Simulation summary

Q: What does r²SCAN give for substitutional cadmium on the iron site in L12 Fe3Ge (1 out of 24) (remark: doubtful: it includes the strain energy of another functional's geometry)?
A: The ΔE_sub is 2.14 eV.

Q: What does r²SCAN give for LaY6LuSi8 (Cm)?
A: The bulk modulus is 87 GPa.

Q: What does GGA-PBEsol give for LaTa2Ge2C (P4/mmm)?
A: The cell volume per atom is 17.8 A^3/atom.

Q: What does r²SCAN give for ordered Sn0.5Si0.5O2 (Cc)?
A: The average distance between Sn and its 4 nearest neighbours is 1.933 angstrom.

Task: estimate the optB86b-vdW result for RuPtNi2Al4 (P4/mmm).
Answer: near-Fermi-level density of states (DOS, window half-width ≈ 0.4 eV) 0.386 states/eV per atom

Task: estimate the HSE result for a neutral vacancy on the gallium sublattice (6-fold site) in ordered Mg0.5Zn0.5Ga2O4 (C2/m) (periodic cell with 28 atoms).
Answer: calculated widest DOS gap near the Fermi level E_F 2.030 eV, calculated gap between the highest occupied and lowest unoccupied levels 0.000 eV, net magnetic moment of the simulation cell (spin only) 3 μ_B and largest atomic spin magnetic moment 0.678 μ_B
Experiment gives undoped Mg0.5Zn0.5Ga2O4 (alloy, spinel, Fd-3m) an optical gap of 4.75 eV (single crystal, optical absorption).

Task: estimate the HSE result for a neutral Zn vacancy in Pd2AgZn (Fm-3m) (32-atom cell, from the pure elements) (remark: doubtful: it includes the strain energy of another functional's geometry).
Answer: ΔE_f 2.52 eV

Task: estimate the r²SCAN result for a sheet of RhSbSe4 (C2/m) (2 layers).
Answer: ionisation energy 5.78 eV

Task: estimate the PET-OMat-S (machine-learned potential) result for substitutional antimony on the tin site in C15b MgCu4Sn (1 out of 4).
Answer: ΔE_sub 0.32 eV

Task: estimate the HSE result for a neutral vacancy on the nitrogen sublattice (site 5 of 8) in Ti3Mo4RuN8 (Cm) (periodic cell with 32 atoms).
Answer: near-Fermi-level density of states (DOS, window half-width ≈ 0.4 eV) 0.292 states/eV per atom

Task: estimate the r²SCAN result for substitutional copper on the zinc site (6-fold site) in dizinc titanate (P4322) (1 out of 8).
Answer: net magnetic moment of the simulation cell (spin only) 1 μ_B and largest atomic spin magnetic moment 0.675 μ_B

Q: What does GGA-PBEsol give for NbRh(101) (P4/mmm) (4.6 Å thick film) (remark: doubtful: the cells may differ in a second way, such as a distortion that only some of them made, so their differences needn't come from the stated change)?
A: The near-Fermi-level density of states (DOS, window half-width ≈ 0.2 eV) is 1.259 states/eV per atom.

Task: estimate the HSE result for ordered Hf0.5Ti1.5Al (P-3m1).
Answer: near-Fermi-level density of states (DOS, window half-width ≈ 0.4 eV) 0.695 states/eV per atom, Voigt–Reuss–Hill shear modulus 78.19 GPa, polycrystalline Young's modulus (Hill) 193.8 GPa, elastic stiffness c11 231.9 GPa, elastic stiffness c12 99.44 GPa and elastic stiffness c13 54.85 GPa

Q: What does rev-vdW-DF2 give for ordered Sn0.5Si1.5S3 (R3)?
A: The m_e* is 0.72 m_0.

Q: What does r²SCAN give for a neutral Mg-on-As antisite in MgPd2As (Pnma) (32-atom cell, from the pure elements)?
A: The ΔE_f is 0.46 eV.

Q: What does PET-MAD-S 1.6 (machine-learned potential) give for ScAuSnS2Se(010) (Cmcm) (7.0 Å thick film)?
A: The surface energy per unit area is 0.23 J/m2.